- IrAsTe (space group Pca2₁, #29): HSE06 calculated VBM–CBM gap 1.4 eV
- Hf2S3 (space group R-3), (11-20) surface, 6.1 Å film: r2SCAN calculated VBM–CBM gap 0.0 eV